{"formula": "α″-Fe8N", "xc": "r2SCAN meta-GGA", "bulk modulus B [GPa]": 191}
{"formula": "Cs2MgCl4", "sg": "I4/mmm", "case": "no spin", "xc": "r2SCAN meta-GGA", "mass density [g/cm^3]": 3.25, "cohesion energy [eV/atom]": 3.46}
{"formula": "HfZnGe2(001)", "sg": "P4/nmm", "xc": "r2SCAN meta-GGA", "surface formation energy [J m-2]": 1.19}
{"formula": "Fe2Ni3", "sg": "C2/m", "case": "(11-2) surface", "xc": "PET-MAD, on structures that it relaxed and DFT didn't", "remark": "on (11−2)", "energy barrier for dissociating gaseous H2 on the surface from a machine learning force field (MLFF), with structures optimised by the same model [eV]": 0.00}
{"formula": "Ti2GaGe3", "sg": "Amm2", "xc": "r2SCAN meta-GGA", "modulus of rigidity (G) [GPa]": 86, "Young's modulus [GPa]": 209}
{"formula": "ErCu6Al6", "sg": "Immm", "xc": "r2SCAN meta-GGA", "αV/3 at 300 K (r2SCAN, full QHA) [10⁻⁶/K]": 13.9, "fraction of the positive contribution to thermal expansion canceled by modes with negative Grüneisen parameters at 300 K (r2SCAN) [%]": 0.00}
{"formula": "ScOs2", "sg": "Fd-3m", "xc": "r²SCAN+rVV10", "cell volume per atom [Å3/atom]": 16.4}
{"formula": "CdIn2GeN4(001)", "sg": "I-42m", "xc": "r²SCAN+rVV10", "remark": "may be polar", "surface formation energy [J m-2]": 1.68}
{"formula": "Co3Te8(10-10)", "sg": "R-3", "xc": "r2SCAN meta-GGA", "electron work function [eV]": 4.80}
{"formula": "Sr3W2O9", "sg": "C2/c", "case": "(111) surface", "xc": "r2SCAN meta-GGA", "surface formation energy [J m-2]": 0.73}
{"formula": "Ga3SiCN3", "sg": "Pm", "xc": "HSE06 hybrid DFT", "calculated band gap Eg [eV]": 3.86}
{"formula": "Ba3BiRu2O9", "sg": "C2/c", "xc": "r2SCAN meta-GGA", "largest atomic magnetic moment [μB]": 1.38, "μ0M [T]": 0.00, "magnetic energy difference ΔE = E_other − EFM (lowest-energy other order) [meV per magnetic atom]": -10}
{"formula": "MgCd3Te4", "sg": "P-4m2", "xc": "r²SCAN+rVV10", "calculated band gap Eg [eV]": 1.57}
{"formula": "Ta5MnRu6", "sg": "Immm", "xc": "r2SCAN meta-GGA", "largest atomic magnetic moment [μB]": 3.99, "μ0M [T]": 0.37, "abs((N_↑ − N_↓)/(N_↑ + N_↓)) at EF [%]": 59, "magnetic energy difference ΔE = E_other − EFM (lowest-energy other order) [meV per magnetic atom]": 25}
{"formula": "CaHf2N3(0001)", "sg": "P-3m1", "xc": "r2SCAN meta-GGA", "electron work function [eV]": 3.37}
{"formula": "Li5BaAg2", "sg": "Immm", "xc": "r²SCAN+rVV10", "cell volume per atom [Å3/atom]": 23.7}